DFT results

[ωB97X-D3(BJ)] gaseous Hf(OMe)4(py)⁺, doublet, cation of: tetramethoxo(pyridine)hafnium: highest Hirshfeld spin density on a single methoxy group = 0.95, Hirshfeld α−β population summed over the C5H5N ligand = 0.00